First-principles data

| Formula | Symmetry | Theory | Computed minimum direct band gap [eV] |
|---|---|---|---|
| PtSnS₄ | P2/m, #10 | HSE | 1.731 |